With r2SCAN, we obtain for NbAuGa2 in P4/mmm a magnitude of e²qQ/h at the Ga site of 38.2 MHz and a highest pure quadrupole resonance frequency of gallium of 19.2 MHz. Calculations on PdCu3Zn in C2/m with r2SCAN yield an interband contribution to ε2 at 0.5 eV of 43, an interband contribution to ε2 at 0.75 eV of 9.7, an interband contribution to ε2 at 1 eV of 16, an interband contribution to ε2 at 1.25 eV of 20, an interband contribution to ε2 at 1.5 eV of 13 and an interband contribution to ε2 at 2 eV of 9.5. With r2SCAN, we obtain for Y3Au4Si2 in C2/m a minimum Au–Si interatomic distance of 2.47 Å and a minimum Y–Au interatomic distance of 3.06 Å. Calculations on MgRuIr6 in P4/mmm with r2SCAN yield a magnitude of e²qQ/h at the Ru site of 8.58 MHz and a highest pure quadrupole resonance frequency of ruthenium of 2.57 MHz. With r2SCAN, we obtain for Sc3TaRu4 in I4/mmm a ρλ along the worst axis of 12.1 ×10⁻¹⁶ Ω m². Calculations on Na2Lu3(TeO3)4I3 in P2/c with r2SCAN yield a zz component of the Na electric-field-gradient tensor in its principal axis system of -1.29 ×10²¹ V/m², a Na-site field-gradient asymmetry parameter of 0.82, a magnitude of e²qQ/h at the Na site of 3.26 MHz and a highest pure quadrupole resonance frequency of sodium of 1.80 MHz. With r2SCAN+rVV10, we obtain for KLaAg2Sb2 in P-3m1 an energy spacing of the two uppermost valence bands of 0.00 eV. Calculations on PdSeO3 (palladium selenite) in Pnma with r2SCAN yield a shear modulus G of 31.4 GPa, a Young's modulus E of 72.2 GPa, a Poisson's ratio ν of 0.15, a mass density of 5.58 g/cm^3, a bulk modulus of 29.0 GPa and an elastic anisotropy (universal index) of 1.9. Calculations on LiGaS2 in Pna21 with r2SCAN yield a bulk-to-shear modulus ratio of 1.95, a longitudinal acoustic velocity of 5.23 km s⁻¹, a transverse sound velocity of 2.88 km s⁻¹, an average sound velocity of 3.21 km s⁻¹, a Debye characteristic temperature of 352 K and an amorphous limit of the lattice thermal conductivity of 0.83 W/m-K. Calculations on ThTcAsN in P4/nmm with r2SCAN yield an optical dielectric constant (real part, 633 nm) of 17 and an imaginary part of the dielectric function at 633 nm of 14. With r2SCAN+rVV10 shifted to the HSE06 gap, we obtain for Rb2LiNbSe4 in Fddd a static index of refraction (electronic only) of 2.22, an ε∞ of 4.95, a refractive index at 589 nm of 2.45, a Δn (long-wavelength limit) of 0.074, a birefringence (λ = 589 nm) of 0.137 and a photon energy at which the direct absorption coefficient reaches 1 μm⁻¹ of 2.58 eV. With r2SCAN, we obtain for Ca3MgIn2 in P4/mmm an average volume of calcium atoms by Bader partitioning of 16.4 Å^3, an average volume of magnesium atoms by Bader partitioning of 39.2 Å^3 and an average volume of indium atoms by Bader partitioning of 43.3 Å^3. Calculations on GdFeCl in P-3m1 with r2SCAN+rVV10 yield a calculated band-gap energy of 0.00 eV. With r2SCAN + SOC, we obtain for Li2O (lithium oxide) in Pnma a spin-orbit-induced spin splitting in the valence band of 0.00 meV, a valence-band spin-splitting constant of 0.00 eV Å, a spin splitting of the conduction band of 0.00 meV and a spin-splitting coefficient αCB of 0.00 eV Å. Calculations on Sc2Rh2O7 in Fd-3m with r2SCAN yield a shear modulus G of 96.7 GPa, a Young's modulus E of 253 GPa, a Poisson's ratio ν of 0.31, a mass density of 5.75 g/cm^3, a bulk modulus of 222 GPa and an elastic anisotropy (universal index) of 0.18. Calculations on YMgIr in Pnma with r2SCAN yield a DOS at EF with SOC of 0.43 per eV per atom and a cohesive energy Ec including the spin-orbit interaction of 4.75 eV/atom. Calculations on Mn5Ge3 in C2/c with r2SCAN yield a DOS at EF of 0.58 per eV per atom. With r2SCAN shifted to the HSE06 gap, we obtain for BaNb3O7N in Cm a calculated absorption threshold measured from the band-gap energy of 1.18 eV, a photon energy at which the direct absorption coefficient reaches 10 μm⁻¹ of 4.30 eV, an α_dir(589 nm) of 0.00 per μm and a η_max of an ideal 0.5 μm thick solar cell (direct transitions only) of 3.6 %. Calculations on FeZrBr7 in Pc with r2SCAN+U+rVV10 yield an effective hole mass parallel to b of 12 m0, a hole eff. mass (4° from bc-plane normal) of 15 m0 and an effective hole mass along a direction tilted 4° from the c axis of 20 m0. With r2SCAN, we obtain for RhPu2N2 in I4/mmm a ΔEf of -1.27 eV/atom. With r2SCAN+rVV10, we obtain for Ba2CrSe4 in Pnma a minimum Cr–Se interatomic distance of 2.27 Å and a minimum Ba–Se interatomic distance of 3.22 Å. Calculations on SrCu3As2 in C2/m with r2SCAN yield a Cu 3d electron count per atom (filled states) of 9.8, a centre of gravity of the occupied Cu 3d states with respect to the Fermi energy of -3.11 eV, an As 4s electron count per atom (filled states) of 1.7, a centre of gravity of the occupied As 4s states with respect to the Fermi energy of -11.37 eV, an As 4p electron count per atom (filled states) of 4.3 and a centre of gravity of the occupied As 4p states with respect to the Fermi energy of -3.46 eV. With r2SCAN, we obtain for DyCu4In in F-43m a Dy 5d contribution to N(EF) in states per eV per Dy atom of 0.070, a Cu 3d contribution to N(EF) in states per eV per Cu atom of 0.013, an In 5s contribution to N(EF) in states per eV per In atom of 0.00 and an In 5p contribution to N(EF) in states per eV per In atom of 0.098. With HSE06, we obtain for BaSb2S4 in Cc a calculated Eg (direct) of 2.51 eV, a calculated Eg^SOC of 2.38 eV and a calculated Eg^dir (with SOC) of 2.44 eV. Calculations on Sc5Zn2Bi in I4/mcm with r2SCAN yield a magnetic moment per atom of 0.00 μB per atom. With r2SCAN+rVV10, we obtain for Na3Tl5I8 in R-3m a zz component of the Na electric-field-gradient tensor in its principal axis system of -0.08 ×10²¹ V/m², a Na-site field-gradient asymmetry parameter of 0.78, a magnitude of e²qQ/h at the Na site of 0.200 MHz and a highest pure quadrupole resonance frequency of sodium of 0.110 MHz. With r2SCAN, we obtain for Pd6AuBi in Fm-3m (remark: metallic, and in good metals electrons carry most of the heat) a bulk-to-shear modulus ratio of 4.64, a longitudinal acoustic velocity of 3.94 km s⁻¹, a transverse sound velocity of 1.61 km s⁻¹, an average sound velocity of 1.83 km s⁻¹, a Debye characteristic temperature of 215 K and an amorphous limit of the lattice thermal conductivity of 0.62 W/m-K. With r2SCAN+U, we obtain for Sr4CoTaO8 in Cmmm a bulk-to-shear modulus ratio of 1.68, a longitudinal acoustic velocity of 6.33 km s⁻¹, a transverse sound velocity of 3.65 km s⁻¹, an average sound velocity of 4.05 km s⁻¹, a Debye characteristic temperature of 507 K and an amorphous limit of the lattice thermal conductivity of 1.3 W/m-K. Calculations on C15H10F2O in P-1 with r2SCAN+rVV10 yield a F 2p electron count per atom (filled states) of 5.3 and a barycentre of the filled part of the F 2p band referenced to the valence band edge Ev of -6.07 eV. With r2SCAN+rVV10 shifted to the HSE06 gap, we obtain for KPuH2Br8 in P-1 a refractive index at 589 nm in a direction 33° from the a axis of 1.75, a 589 nm refractive index along an indicatrix axis inclined at 33° to b of 2.19 and a refractive index at 589 nm at 50° to the c axis of 2.28. Calculations on C13H13N5O in P-1 with r2SCAN+rVV10 yield a cell volume per atom of 8.6 Å3/atom. With r2SCAN, we obtain for PdPt2Zn8 in Immm a Pd 4d contribution to N(EF) in states per eV per Pd atom of 0.16, a Pt 5d contribution to N(EF) in states per eV per Pt atom of 0.16 and a Zn 3d contribution to N(EF) in states per eV per Zn atom of 0.006.